First-principles data

Crystal, Symmetry, Functional, Result
Ag2 Sr1 Te2, "P3̄m1, #164", LDA, ΔEf -0.71 eV atom⁻¹
Ga1 Ir3 V2, "P4/mmm, #123", SevenNet-l3i5 (machine-learned potential), lowest q = 0 optical phonon frequency ν_opt (minus sign if imaginary) 44.87 cm⁻¹